formula; space group; case; functional; remark; formation energy [eV]
ordered YGa0.75Al0.25; Pmm2; neutral vacant Ga site (site 3 of 3), vs. pure elements, 32 atoms/cell; DFT-r2SCAN; -; 2.58
Y10In3Sn3; P-62m; neutral Y vacancy (next to 3 In, 3 Sn and 2 Y), 32-atom cell, from the pure elements; DFT-PBEsol; -; 2.79
V8W5; R-3m; neutral vacant W site (15-fold site), V-rich limit, 52-atom supercell; optB88-vdW; doubtful: it includes the strain energy of another functional's geometry; 4.65
Zn4Se3Te; I-42m; neutral Zn-on-Te antisite, 32-atom cell, from the pure elements; DFT-PBEsol; doubtful; 3.63